DFT results

Calculations on hexagonal Au2 La1 Pd3 (#191) with r2SCAN yield a resistivity times mean free path along worst axis of 27.0 ×10⁻¹⁶ Ω m².
Calculations on hexagonal Ag2 Ba1 Pd3 (#191) with r2SCAN yield a reflectance (450 nm) of 51 %, a reflectance (550 nm) of 54 %, a reflectance (633 nm) of 57 % and a reflectance (650 nm) of 56 %.
With r2SCAN, we obtain for Sr3Au3Ga8 (C2/m) a colour CIELAB (L*) of 83, a colour CIELAB (a*) of 1, a colour CIELAB (b*) of 3 and a colour CIELAB (C*) of 3.
With r2SCAN, we obtain for tetragonal Fe1 Sn3 Sr1 (#107) a unscreened plasma energy of free electrons of 3.83 eV, a least unscreened plasma energy over polarisations of 3.31 eV, a lowest plasmon of 12.88 eV, a sunlight absorbed by an opaque piece of 41 %, a daylight through a 10 nm film of 20 % and a width of hyperbolic range of 0.00 eV.
Calculations on cubic Ba2 Ir1 O6 Sc1 (#225) with r2SCAN yield a states at the Fermi level per eV per atom of its element (Ba 5d) of 0.050, a states at the Fermi level per eV per atom of its element (Sc 3d) of 0.096, a states at the Fermi level per eV per atom of its element (Ir 5d) of 1.48 and a states at the Fermi level per eV per atom of its element (O 2p) of 0.18.
With r2SCAN, we obtain for tetragonal Al1 Ga1 Rh4 Sc2 (#123) a volume of 15 Å³ per atom.
With r²SCAN+U, we obtain for monoclinic Ca2 O6 W1 Y1 (#12) a hole mass (along c) of 3.7 m_e and a hole mass (along b) of 4.3 m_e.
With r2SCAN, we obtain for trigonal Mg2 Rh3 Sn1 (#164) an elastic constant (C11) of 273 GPa, an elastic constant (C12) of 96.0 GPa, an elastic constant (C13) of 89.7 GPa, an elastic constant (C33) of 287 GPa, an elastic constant (C44) of 78.0 GPa and an elastic constant (C14) of -9.5 GPa.
Calculations on monoclinic Ca2 Fe2 N1 P2 (#12) with r2SCAN yield an electrons per atom (filled shells, Fe 3d) of 6.6, a band centre from the valence band top (filled shells, Fe 3d) of -3.16 eV, an electrons per atom (filled shells, P 3p) of 4.4, a band centre from the valence band top (filled shells, P 3p) of -3.28 eV, an electrons per atom (filled shells, N 2p) of 4.5 and a band centre from the valence band top (filled shells, N 2p) of -3.91 eV.
With r2SCAN, we obtain for orthorhombic Cu2 Rb1 S4 Ta1 (#40) a mean Bader basin volume (Rb) of 29.7 Å³, a mean Bader basin volume (Cu) of 13.8 Å³, a mean Bader basin volume (Ta) of 13.8 Å³ and a mean Bader basin volume (S) of 31.1 Å³.
With HSE06+SOC, we obtain for rhombohedral Cu1 Ge1 P1 S1 (#160) a mean electron effective mass of 0.27 electron masses.
Calculations on tetragonal Pd9 Ta2 Zr1 (#139) with r2SCAN yield a states at Fermi level with spin-orbit coupling of 0.32 per eV per atom.
With r2SCAN, we obtain for hexagonal F2 O1 Se1 Sm2 (#176) a nearest neighbours (Sm–O) of 2.31 Å, a nearest neighbours (Sm–F) of 2.40 Å and a nearest neighbours (Sm–Se) of 3.08 Å.
With HSE06, we obtain for monoclinic Br5 Pa1 Zr1 (#11) a calculated least direct gap of 0.22 eV.
Calculations on orthorhombic Pt5 W1 (#65) with r2SCAN yield a reflectance (450 nm) of 66 %, a reflectance (550 nm) of 68 %, a reflectance (633 nm) of 67 % and a reflectance (650 nm) of 66 %.
Calculations on LaAg2GaAl (P4/nmm) with r2SCAN yield an absorption of a small sphere in water (400 to 700 nm) of 27 μm²/μm³ and an absorption of a small sphere in water (700 to 1350 nm) of 5.4 μm²/μm³.
With r²SCAN+U, we obtain for rhombohedral Cl6 In2 Np1 Rb1 (#146) a site moments (Np) of 3.69 μB.
Calculations on triclinic C16H14Cu2I2S2 (#2) with r²SCAN+rVV10 yield a distance to the next valence band of 0.00 eV.
With GW (G₀W₀@r²SCAN), we obtain for orthorhombic Au1 Cs1 S1 (#63) a calculated band gap of 3.4 eV.
With r2SCAN, we obtain for tetragonal Ni5 P1 Zr1 (#123) a states at the Fermi level of 0.50 per eV per atom.
With r2SCAN, we obtain for Ti2CoNi (Amm2) a calculated band gap of 0.0 eV.
With r2SCAN, we obtain for monoclinic Au2 Ba2 H6 Hg1 (#12) an electrons per atom (filled shells, Ba 5p) of 6.0, a band centre from the valence band top (filled shells, Ba 5p) of -13.08 eV, an electrons per atom (filled shells, Au 5d) of 9.7, a band centre from the valence band top (filled shells, Au 5d) of -3.98 eV, an electrons per atom (filled shells, Hg 5d) of 10 and a band centre from the valence band top (filled shells, Hg 5d) of -6.33 eV.
With r²SCAN shifted to the HSE06 gap, we obtain for monoclinic Au2 F5 (#15) an onset of direct absorption at 10 per μm of 0.96 eV and an efficiency of an ideal solar cell 0.5 μm thick by direct absorption of 24.4 %.
With r²SCAN+rVV10, we obtain for monoclinic C12H8Ca2O6 (#14) a gap slope with pressure of -38.8 meV/GPa, a calculated gap slope with log volume of 1.19 eV, a calculated least direct gap slope with log volume of 0.93 eV and a hydrostatic bulk modulus of 30.8 GPa.